{"formula": "bare amorphous HfO2 substrate", "case": "reaction Hf(MeCp)2Me(OMe) → Hf(MeCp)2(OMe)* + Me* (Hf(MeCp)2Me(OMe) = methoxo(methyl)bis(methylcyclopentadienyl)hafnium), 1.19 nm² cell, gas at 10 Pa", "xc": "transition-state theory on rev-vdW-DF2//r²SCAN+rVV10", "remark": "this method missed its lab check on sticking probabilities; crowded by its periodic images; no saddle was found; one patch of a glass that a learned potential made; the adsorbed molecule has a nearly broken bond; the product can fall back, so it assumes a further step that takes 1 s", "log10(net TOF / s⁻¹) at 150 °C, without competing reactions": 4.1, "log10(net TOF / s⁻¹) at 250 °C, without competing reactions": 4.0, "log10(net TOF / s⁻¹) at 350 °C, without competing reactions": 1.3, "log10(net TOF / s⁻¹) at 450 °C, without competing reactions": -1.2}